DFT results

* the reaction CCHCHCHCO* → CHCHCHC* + CO* on Ir(100): rev-vdW-DF2 C-C distance in the transition state (breaking bond) 1.71 Å, magnitude of the transition state's imaginary frequency (rigid slab) 317 cm-1, net Bader charge on the adsorbate in the transition state -0.66 e, zero-point correction to the forward barrier -0.02 eV